Simulation summary

Q: What does DFT-r2SCAN give for thallium at the Σ9 (221)[1-10] symmetric tilt grain boundary in fcc gold (substitutional at an Au site 0.6 Å from the GB plane, one solute per 0.77 nm²) (remark: this method missed its lab check)?
A: The segregation energy from a substitutional site in bulk Au (negative if bound) is -0.29 eV.